DFT results

Formula & Space group & Theory & Result \\
\hline
Na4Mg2CS2 & P4/mmm & DFT (PBEsol) & computed energy band gap 0.00 eV \\
HgZnSSe & Pmm2 & DFT (PBE) & mean atomic volume 25.1 A^3/atom \\